First-principles data

[HSE06 with spin–orbit coupling] silicon-III, positive charge carriers (holes): maximum PF/τ at 300 K = 5.8 ×10¹⁰ W/(m K² s), maximum PF/τ at 600 K = 20 ×10¹⁰ W/(m K² s), maximum PF/τ at 900 K = 38 ×10¹⁰ W/(m K² s)
[r2SCAN with spin–orbit coupling] Fr2MnCl4 [I4/mmm]: Mn orbital magnetic moment (spin quantization axis along c) = 0.005 Bohr magnetons, Mn orbital moment for magnetization along [110] = 0.005 Bohr magnetons